First-principles data

compound	symmetry	system	method	result
La4N2Te3	No. 15	-	r2SCAN meta-GGA	computed lowest direct bandgap 1.509 eV
Ti2HgCl4	No. 12	-	HSE06+D3(BJ)	computed lowest direct bandgap 0.923 eV
Sr2SeTe	R-3m	-	HSE06 hybrid DFT	computed lowest direct bandgap 3.249 eV
KO2Cl	No. 15	-	DD-r²SCANH	computed lowest direct bandgap 7.634 eV
LiLa2AuO2Te2	P-4m2	+1.5% biaxial strain in the (001) plane	HSE06 hybrid DFT	computed lowest direct bandgap 2.187 eV; energy difference ΔE with respect to the unstrained lattice 3.436 meV atom⁻¹; avg. in-plane stress (+ = tension) 1.766 GPa
LuInSe2	No. 8	-	BEEF-vdW	computed lowest direct bandgap 1.719 eV
CdIn2SiO6	R-3	-	HSE06 hybrid DFT	computed lowest direct bandgap 3.042 eV; hole effective mass mh* harmonically averaged over directions 1.506 m_e
zinc-blende BeS	F-43m	+1.5% biaxial strain in the (001) plane	rSCAN	computed lowest direct bandgap 6.088 eV